a (100)-oriented orthorhombic TiGeO4 surface (Cmmm, No. 65) was studied in r²SCAN, where its depth of the conduction band minimum below the vacuum level in semilocal DFT equals 6.08 eV and its IE (semilocal DFT) equals 7.79 eV.
a (130)-oriented orthorhombic BaYAgSe3 surface (Cmcm, No. 63) was studied in r²SCAN+rVV10, where its surface energy γ equals 0.58 J/m².
a (0001)-oriented rhombohedral MgNiMn3O8 surface (R-3m, No. 166) was studied in r²SCAN+U (remark: may be polar), where its surface energy γ equals 1.45 J/m².
tetragonal Ag2GaBS4 (I-4, No. 82) was studied in r²SCAN+rVV10, where its elongation of the Wulff polyhedron equals 1.32, its degree of flatness of the equilibrium particle shape equals 1, its proportion of the equilibrium particle surface occupied by the dominant facet type equals 75 %, its mean specific surface energy of the Wulff polyhedron equals 0.54 J/m², its E_form (5 nm NP) equals -0.399 eV per atom and its equilibrium crystal shape (ECS) sphericity Ψ equals 0.90.
wurtzite-stannite copper zinc tin sulfide was studied in r²SCAN+rVV10, where its shear modulus of elasticity equals 31 GPa and its elastic modulus equals 83 GPa.
tetragonal Ag2CdSnTe4 (I-42m, No. 121) was studied in HSE06 with spin-orbit coupling where it matters, at 300 K, where its m*_DOS,h (HSE06) equals 0.38 mₑ.
Rb2TiW3O12 (R-3m) was studied in r²SCAN, where its magnetic moment per atom equals 0.00 μB/atom.
Within r²SCAN, rhombohedral Li2ZrTeO6 (R3, No. 146) is found to have a compression modulus of 134 GPa.
Within r²SCAN+U+rVV10, ilmenite-type manganese metagermanate is found to have a shear modulus of elasticity of 71 GPa and an elastic modulus of 190 GPa.
Interstitial Al in Zr3Zn3N (Fd-3m) was studied in r²SCAN (remark: with one Zn atom pushed out of its site, with the framework broken), where its binding energy (BE) of one additional Al atom equals -2.01 eV.
příbramite (copper antimony diselenide) was studied in r²SCAN+rVV10, where its crystallographic density Dx equals 6.05 g/cm^3, its energy above the lowest-energy combination of other phases equals -10 meV/atom and its crystal binding energy relative to isolated atoms equals 3.32 eV per atom.
orthorhombic Lu2ZrO5 (Cmcm, No. 63) was studied in r²SCAN, where its crystallographic density Dx equals 7.24 g/cm^3, its energy above the lowest-energy combination of other phases equals 37 meV/atom and its crystal binding energy relative to isolated atoms equals 7.36 eV per atom.
Within HSE06, triclinic RbSnTe3 (P-1, No. 2) is found to have a calculated band-gap energy of 1.38 eV.
tetragonal In2BiSe (I4_1/amd, No. 141) was studied in r²SCAN+rVV10, where its crystallographic density Dx equals 7.84 g/cm^3, its energy above the lowest-energy combination of other phases equals 45 meV/atom, its crystal binding energy relative to isolated atoms equals 2.92 eV per atom and its density of states at the Fermi energy equals 0.28 per eV per atom.
cubic Li2IrIn (F-43m, No. 216) was studied in r²SCAN, where its magnetic moment per atom equals 0.00 μB/atom.
Ac2Cu3 (Cmcm) was studied in r²SCAN (remark: the magnetic order is undecided), where its maximum local magnetic moment equals 0.08 μ_B, its volume magnetization μ0M equals 0.02 T and its abs((N_↑ − N_↓)/(N_↑ + N_↓)) at EF equals 4 %.
A neutral missing S atom (v_S) in orthorhombic PtSiS (Pca2_1, No. 29) was studied in HSE06, where its vacancy-induced change in total magnetic moment equals 0.00 μ_B.
monoclinic AgCr(SO4)2 (C2/m, No. 12) was studied in r²SCAN+rVV10, where its maximum local magnetic moment equals 2.40 μ_B, its volume magnetization μ0M equals 0.00 T and its FM stabilisation energy against the most favourable competing order equals -4 meV per magnetic atom.
Within r²SCAN, orthorhombic CdZn4Se4S (Imm2, No. 44) is found to have an Eb (hydrogenic donor) of 21.1 meV, a donor Bohr radius of 35.9 Å and an effective static dielectric constant seen by a point charge of 9.5.
Within PBEsol, monoclinic Mg3Au6In (P2_1/m, No. 11) is found to have a formation enthalpy of -0.43 eV per atom.
Within r²SCAN+rVV10, an Ag interstitial defect (Ag_i) in orthorhombic Hg2CdTe2S (Cmc2_1, No. 36) is found to have a partial atomic volume of a single added Ag atom of 15.4 Å³ and a Δμ_tot of the cell upon incorporation of a single Ag atom of 0.00 μ_B.
YTa3O9 (P21/m) was studied in r²SCAN, where its crystallographic density Dx equals 8.01 g/cm^3, its energy above the lowest-energy combination of other phases equals 1 meV/atom and its crystal binding energy relative to isolated atoms equals 7.43 eV per atom.
Within r²SCAN, trigonal SrMg2N2 (P-3m1, No. 164) (remark: no self-trapped carrier was found) is found to have a self-trapped hole (STH) binding energy of 0.00 eV.
Within r²SCAN+U, LuCo8O4(PO4)3F4 (P1) is found to have a crystallographic density Dx of 4.82 g/cm^3.
Within r²SCAN+rVV10, monoclinic RhPdB (P2_1/m, No. 11) is found to have a magnetic moment per atom of 0.00 μB/atom.
Within HSE06, trigonal KSbTeO6 (P-31c, No. 163) is found to have a calculated band-gap energy of 4.70 eV.
A neutral missing O atom (v_O) in monoclinic AlWO4 (C2/m, No. 12) was studied in r²SCAN, where its vacancy-induced change in total magnetic moment equals 0.00 μ_B.
trigonal CsV2Br6 (P-31m, No. 162) was studied in r²SCAN+rVV10, where its volume per atom equals 34.6 Å³ per atom.
a (110)-oriented tetragonal Ag3CuS2 surface (I4_1/a, No. 88) was studied in r²SCAN (remark: perhaps lowered by a distortion), where its surface energy γ equals 0.32 J/m².
orthorhombic ZrP2S7 (Fddd, No. 70) was studied in r²SCAN+rVV10, where its calculated band-gap energy equals 1.85 eV.
Within r²SCAN+rVV10, Rh3SbTe (Cmcm) is found to have a calculated band-gap energy of 0.00 eV.
Within r²SCAN+rVV10, tetragonal SrPtBi2 (P4/nmm, No. 129) is found to have a crystallographic density Dx of 10.33 g/cm^3, an energy above the lowest-energy combination of other phases of 68 meV/atom, a crystal binding energy relative to isolated atoms of 3.88 eV per atom and a density of states at the Fermi energy of 0.46 per eV per atom.